Compound & System & Method & Remark & Result \\
\hline
bare, distorted (100) surface of cubic TaN & surface Ta atom (bonded to 5 N, and to Si of the adsorbate; 0.5 Å below the adsorbate-free surface's top heavy atom) beside reacted SiI4 (split into I2Si (on Ta) and 2 × I (on Ta)), adsorbate coverage of 0.65 per nm² & PBEsol ΔSCF on r2SCAN+rVV10 geometries & its lab check passed, but had no case like this; the thin slab distorts; the surface is metastable, as it has a lower form; the slab is probably too thin, so it may be 0.4 eV off; its calibration, in a metal, may not carry over; other products may be lower & BE(Ta 4f7/2) relative to the Fermi edge with single-line experimental calibration 23.40 eV \\
bare Ta(110) & surface Ta atom (bonded to 10 Ta, and to Cl of the adsorbate; 0.1 Å above the adsorbate-free surface's top heavy atom; one of 4 alike) beside reacted BCl3 (split into BCl (on Ta) and 2 × Cl (on Ta)), coverage 0.81 per nm² & PBEsol ΔSCF on r2SCAN+rVV10 geometries & its lab check passed, but had no case like this; other products may be lower & BE(Ta 4f7/2) relative to the Fermi edge with single-line experimental calibration 22.03 eV; Ta 4f7/2 chemical shift referenced to the substrate's own Ta 4f7/2 line 0.47 eV \\